Simulation summary

Q: What does GGA-PBE give for HfZr₂N₃ in C2/m, monoclinic?
A: The density of states within about 0.4 eV of the Fermi energy is 0.330 states/eV per atom.

Q: What does GGA-PBEsol give for ordered Ga₀.₇₅Al₀.₂₅Sb in Pmm2, orthorhombic?
A: The calculated widest DOS gap near the Fermi level EF is 0.308 eV and the calculated HOMO-LUMO energy gap ΔEHL is 0.308 eV.

Task: estimate the r²SCAN result for the (001) surface of HfTa2Si6 in C222 (13.3 Å film).
Answer: vacuum work function 4.16 eV

Task: estimate the GGA-PBE result for a chalcopyrite LiInTe₂(110) slab in I4̄2d, tetragonal (6.9 Å thick film).
Answer: calculated energy band gap 1.66 eV
As measured, bulk LiInTe2 (chalcopyrite, I-42d) has a band gap of 1.46 eV.